## monoclinic ZrO2 (space group P21/c), Sc on Zr's site, charge 0, spin 1/2, about C1 symmetry, nucleus: Zr with 7 O at 2.05 to 2.26 Å, 2.26 Å from the atom with the most spin
PBEsol on HSE06 geometries results
remark: a lower, rearranged state exists
e²qQ/h (⁹¹Zr): -28.2 MHz
net spin within the atom's Voronoi cell: -0.011 electrons

## HfO4Zr (space group Pc), Ga(Hf)–F(O) pair, polar orthorhombic phase, Hf and Zr in alternate (001) planes, charge -1, spin 1/2, on the O site with 2 Hf and 1 Zr at a mean 2.11 Å, about C1 symmetry, nucleus: Zr with 7 O at 2.01 to 2.30 Å, 3.45 Å from the atom with the most spin
r2SCAN on HSE06 geometries results
remark: this charge is never the stable one; the sign means little, as η is near 1
e²qQ/h (⁹¹Zr): 25.2 MHz